DFT results

The ligand transfer F* + HCOOH → HCOO* + HF, which hands HCOO to a top Si atom (originally bonded to 3 O and 1 F) on alpha-cristobalite SiO2 (101) surface bearing 4.9 F per square nanometre (1.63 nm² cell) was studied in RPBE//r2SCAN+rVV10 (remark: not checked against measurements), where its pre-reaction adsorption energy, negative for a bound state equals 0.05 eV, its net reaction energy including product desorption, relative to the separated reactants equals 0.70 eV, its energy of reaction from the isolated reactants to the adsorbed products, without desorption equals 0.61 eV and its ΔE_des of the gaseous product equals 0.10 eV.
The reaction GaMe3 → GaMe2* + Me* (dissociative adsorption) on clean Ge(100)-p(2×2) with buckled dimers (1.28 nm² cell) was studied in HSE06-D3(BJ)//r2SCAN+rVV10 (remark: not checked against measurements), where its adsorption energy prior to reaction, negative for binding equals -0.65 eV, its reaction energy ΔE, separated reactants → product equals -2.18 eV and its reaction energy relative to the separated reactants, product at the best site found equals -2.23 eV.
Within rev-vdW-DF2//r2SCAN+rVV10, the reaction H(g) + F* → HF(g) (abstraction by a radical) at a surface Si atom on fluorine-passivated silicon (111) surface (1.15 nm² cell) (remark: not checked against measurements) is found to have an adsorption energy prior to reaction, negative for binding of -0.05 eV, an energy of reaction from isolated reactants to adsorbed products, before any product desorbs of -0.64 eV and an energy of desorption of the gaseous product of 0.25 eV.
Within r2SCAN+rVV10, the reaction N-SiH2(NMe2)* + NH3 → N-SiH2(NH2)* + HNMe2 (co-reactant's ligand exchange; following N-H* + SiH2(NMe2)2 → N-SiH2(NMe2)* + HNMe2; the grafted Si is bonded to one NH of the surface) on NH2/NH-terminated β-Si3N4(0001) (6.0 and 6.0 nm⁻², respectively) (1.50 nm² cell) (remark: not checked against measurements) is found to have an adsorption energy prior to reaction (negative values indicate binding) of -0.28 eV, an energy of the separated products relative to the separated reactants of 0.12 eV, an E(adsorbed products before desorption) − E(separated reactants) of -0.12 eV and a volatile by-product desorption energy of 0.24 eV.